Calculated properties

With PBEsol with a finer k-mesh on r²SCAN+rVV10 geometries, we obtain for an orthorhombic (Pca2_1) Hf0.5Zr0.5O2(001) ferroelectric capacitor with Ti-terminated TiN(111) electrodes at zero bias (8 cation planes thick, ordered alloy, rock-salt TiN strained to fit the film, abrupt single-domain model, polarization counted from cubic fluorite, with Zr in place of all the outermost cations at its top interface, at the bottom electrode) (remark: the same calculation in r2SCAN+rVV10 missed its lab check; electrons in the film probably pin an interface's barrier; includes any change in the interface's bonding) a Φn(P away from electrode) − Φn(P toward electrode) of 0.39 eV.
Calculations on a shorted capacitor of tetragonal (P4mm) PbZr0.5Ti0.5O3 (001) between Cr(001) electrodes (16 cation planes thick, ending in (Zr,Ti)O2 below and PbO above, ordered alloy, bcc Cr strained to fit the film, abrupt single-domain model, at the bottom electrode) with RPBE on r²SCAN+rVV10 geometries (remark: the same calculation in r2SCAN+rVV10 missed its lab check; sensitive to spin; a band edge may be pinned at the Fermi level; carriers spilled into the film in r2SCAN+rVV10, so barriers and fields reflect a pinned band edge, not the interface; electrons in the film probably pin an interface's barrier; includes any change in the interface's bonding) yield a Φn(P away from electrode) − Φn(P toward electrode) of 0.48 eV.
Calculations on a T-phase (P4mm) PbTiO3 (001) layer between two grounded Al (001) contacts (16 cation planes thick, ending in TiO2 below and PbO above, fcc Al strained to fit the film, abrupt single-domain model, at the bottom electrode) with RPBE on r²SCAN+rVV10 geometries (remark: the same calculation in r2SCAN+rVV10 missed its lab check; carriers spilled into the film in r2SCAN+rVV10, so barriers and fields reflect a pinned band edge, not the interface; an electrode reconstructed; sensitive to the k-mesh; includes any change in the interface's bonding) yield a Φn(P away from electrode) − Φn(P toward electrode) of 0.36 eV.
Calculations on an orthorhombic (Pca2_1) Hf0.5Zr0.5O2(001) ferroelectric capacitor with Ta-terminated TaN(111) electrodes at zero bias (8 cation planes thick, ordered alloy, rock-salt TaN strained to fit the film, abrupt single-domain model, polarization counted from cubic fluorite, with 1 O added for each outermost cation at its top interface, at the bottom electrode) with spin-polarized r²SCAN+rVV10 on geometries relaxed without spin (remark: the same calculation in r2SCAN+rVV10 missed its lab check; an electrode reconstructed; includes any change in the interface's bonding) yield a Φn(P away from electrode) − Φn(P toward electrode) of -0.82 eV.
With RPBE on r²SCAN+rVV10 geometries, we obtain for a shorted capacitor of wurtzite Al0.86Sc0.14N (0001) between N-ended WN(0001) electrodes (8 cation planes thick, ordered alloy with zigzag chains of the rarer cation, NiAs-type WN strained to fit the film, abrupt single-domain model) (remark: the same calculation in r2SCAN+rVV10 missed its lab check; an electrode reconstructed; includes any change in the interface's bonding) a Φn(P away from electrode) − Φn(P toward electrode) of -0.28 eV.
With TASK on r²SCAN+rVV10 geometries, we obtain for a shorted capacitor of polar (Pca21) Hf0.5Zr0.5O2 (001) between ZrN(110) electrodes (8 cation planes thick, ordered alloy, rock-salt ZrN strained to fit the film, abrupt single-domain model, polarization counted from cubic fluorite) (remark: the same calculation in r2SCAN+rVV10 missed its lab check; the electrode is strained by up to 6.4%; an electrode reconstructed; includes any change in the interface's bonding) a Φn(P away from electrode) − Φn(P toward electrode) of 0.28 eV.
Calculations on a shorted capacitor of polar (Pca21) Hf0.5Zr0.5O2 (111) between Pt(111) electrodes (6 cation planes thick, ordered alloy, fcc Pt strained to fit the film, abrupt single-domain model, polarization counted from cubic fluorite, with Si in place of all the outermost cations at its top interface, at the top electrode) with RPBE on r²SCAN+rVV10 geometries (remark: the same calculation in r2SCAN+rVV10 missed its lab check; an electrode reconstructed; rough, as the potential in the film isn't linear; includes any change in the interface's bonding) yield a Φn(P away from electrode) − Φn(P toward electrode) of 1.63 eV.
With PBEsol on r²SCAN+rVV10 geometries, we obtain for a shorted capacitor of wurtzite Al0.67Sc0.33N (0001) between Mo(110) electrodes (8 cation planes thick, ordered alloy with zigzag chains of the rarer cation, bcc Mo strained to fit the film, abrupt single-domain model, with 1/3 N removed for each outermost cation at its top interface, at the top electrode) (remark: the same calculation in r2SCAN+rVV10 missed its lab check; includes any change in the interface's bonding) a Φn(P away from electrode) − Φn(P toward electrode) of -0.17 eV.
Calculations on the Pt(111)/w-AlN(0001)/Pt(111) capacitor in short circuit (8 cation planes thick, fcc Pt strained to fit the film, abrupt single-domain model, with 1/3 N removed for each outermost cation at its top interface, at the top electrode) with LDA on r²SCAN+rVV10 geometries (remark: the same calculation in r2SCAN+rVV10 missed its lab check; an electrode reconstructed; includes any change in the interface's bonding) yield a Φn(P away from electrode) − Φn(P toward electrode) of 1.37 eV.
Calculations on an orthorhombic (Pca2_1) HfO2(001) ferroelectric capacitor with Ti-terminated TiN(111) electrodes at zero bias (8 cation planes thick, rock-salt TiN strained to fit the film, abrupt single-domain model, polarization counted from cubic fluorite, with 1 O added for each outermost cation at its top interface, at the bottom electrode) with PBEsol on r²SCAN+rVV10 geometries (remark: the same calculation in r2SCAN+rVV10 missed its lab check; includes any change in the interface's bonding) yield a Φn(P away from electrode) − Φn(P toward electrode) of -0.19 eV.
Calculations on a shorted capacitor of polar (Pca21) Hf0.5Zr0.5O2 (111) between Ru(0001) electrodes (6 cation planes thick, ordered alloy, hcp Ru strained to fit the film, abrupt single-domain model, polarization counted from cubic fluorite, with Mg in place of all the outermost cations and 1 O removed for each outermost cation at its top interface, at the top electrode) with RPBE on r²SCAN+rVV10 geometries (remark: the same calculation in r2SCAN+rVV10 missed its lab check; includes any change in the interface's bonding) yield a Φn(P away from electrode) − Φn(P toward electrode) of 0.55 eV.
Calculations on the short-circuited Ru/wz-AlN/Ru heterostructure with all layers (0001)-oriented (16 cation planes thick, hcp Ru strained to fit the film, abrupt single-domain model) with r²SCAN+rVV10 (remark: this method missed its lab check; sensitive to the k-mesh; includes any change in the interface's bonding) yield a Φn(P away from electrode) − Φn(P toward electrode) of -0.12 eV and a λ_eff of -0.004 angstrom.
Calculations on the short-circuited Mo(110)/Pca2_1-Hf0.5Zr0.5O2(001)/Mo(110) heterostructure (8 cation planes thick, ordered alloy, bcc Mo strained to fit the film, abrupt single-domain model, polarization counted from cubic fluorite, with Mo in place of all the outermost cations and 1 O added for each outermost cation at its top interface, at the bottom electrode) with spin-polarized r²SCAN+rVV10 on geometries relaxed without spin (remark: the same calculation in r2SCAN+rVV10 missed its lab check; sensitive to spin; includes any change in the interface's bonding) yield a Φn(P away from electrode) − Φn(P toward electrode) of 0.24 eV.
With r²SCAN+rVV10, we obtain for the short-circuited Al(111)/Pca2_1-Hf0.5Zr0.5O2(001)/Al(111) heterostructure (8 cation layers thick, ordered alloy, fcc Al strained to match the film, abrupt interfaces, single domain, polarization relative to cubic fluorite) (remark: this method missed its lab check; the electrode is strained by up to 6.9%; includes any change in the interface's bonding) a Φn(P away from electrode) − Φn(P toward electrode) of -0.19 eV and a λ_eff of -0.014 angstrom.
Calculations on the Cu(111)/w-Ga0.67Sc0.33N(0001)/Cu(111) capacitor in short circuit (single-domain film of 8 cation layers, minority cations ordered in zigzag chains, sharp interfaces, fcc Cu electrodes strained to the film lattice) with LDA on r²SCAN+rVV10 geometries (remark: the same calculation in r2SCAN+rVV10 missed its lab check; includes any change in the interface's bonding) yield a Φn(P away from electrode) − Φn(P toward electrode) of 0.01 eV.
With RPBE on r²SCAN+rVV10 geometries, we obtain for a shorted capacitor of tetragonal (P4mm) PbTiO3 (001) between Rh(001) electrodes (16 cation planes thick, ending in TiO2 below and PbO above, fcc Rh strained to fit the film, abrupt single-domain model, at the top electrode) (remark: the same calculation in r2SCAN+rVV10 missed its lab check; carriers spilled into the film in r2SCAN+rVV10, so barriers and fields reflect a pinned band edge, not the interface; includes any change in the interface's bonding) a Φn(P away from electrode) − Φn(P toward electrode) of 0.05 eV.
Calculations on a shorted capacitor of polar (Pca21) ZrO2 (001) between W(110) electrodes (8 cation planes thick, bcc W strained to fit the film, abrupt single-domain model, polarization counted from cubic fluorite, with 1/2 O added for each outermost cation at its top interface, at the top electrode) with PBEsol on r²SCAN+rVV10 geometries (remark: the same calculation in r2SCAN+rVV10 missed its lab check; includes any change in the interface's bonding) yield a Φn(P away from electrode) − Φn(P toward electrode) of 0.21 eV.
Calculations on a hexagonal wurtzite Al0.67Sc0.33N(0001) slab between the Ti-terminated (111) surfaces of two TiN electrodes shorted together (8 cation planes thick, ordered alloy with zigzag chains of the rarer cation, rock-salt TiN strained to fit the film, abrupt single-domain model, with Pt in place of the metal of the electrode's first plane at its top interface, at the top electrode) with PBEsol on r²SCAN+rVV10 geometries (remark: the same calculation in r2SCAN+rVV10 missed its lab check; the electrode is strained by up to 5.6%; an electrode reconstructed; includes any change in the interface's bonding) yield a Φn(P away from electrode) − Φn(P toward electrode) of -0.58 eV.
With RPBE on r²SCAN+rVV10 geometries, we obtain for a shorted capacitor of polar (Pca21) Hf0.5Zr0.5O2 (001) between Si-ended CoSi2(001) electrodes (8 cation planes thick, ordered alloy, fluorite-type CoSi2 strained to fit the film, abrupt single-domain model, polarization counted from cubic fluorite, with 1/2 N added for each outermost cation at its top interface, at the bottom electrode) (remark: the same calculation in r2SCAN+rVV10 missed its lab check; the electrode is strained by up to 5.1%; includes any change in the interface's bonding) a Φn(P away from electrode) − Φn(P toward electrode) of -0.07 eV.
With LDA on r²SCAN+rVV10 geometries, we obtain for an orthorhombic (Pca2_1) Hf0.5Zr0.5O2(001) ferroelectric capacitor with O-terminated IrO2(100) electrodes at zero bias (8 cation planes thick, ordered alloy, rutile IrO2 strained to fit the film, abrupt single-domain model, polarization counted from cubic fluorite, with 1 O added for each outermost cation at its top interface, at the bottom electrode) (remark: the same calculation in r2SCAN+rVV10 missed its lab check; carriers spilled into the film in r2SCAN+rVV10, so barriers and fields reflect a pinned band edge, not the interface; includes any change in the interface's bonding) a Φn(P away from electrode) − Φn(P toward electrode) of 1.76 eV.
With spin-polarized r²SCAN+rVV10 on geometries relaxed without spin, we obtain for a shorted capacitor of polar (Pca21) ZrO2 (001) between LaO-ended LaNiO3(001) electrodes (8 cation planes thick, cubic perovskite LaNiO3 strained to fit the film, abrupt single-domain model, polarization counted from cubic fluorite) (remark: the same calculation in r2SCAN+rVV10 missed its lab check; the electrode is strained by up to 5.7%; an electrode reconstructed; includes any change in the interface's bonding) a Φn(P away from electrode) − Φn(P toward electrode) of 0.40 eV.